Simulation summary

| formula | symmetry | theory | magnetic moment per atom [μB per atom] |
|---|---|---|---|
| Fe2Co2La4O11 | Pm | r²SCAN | 0.00 |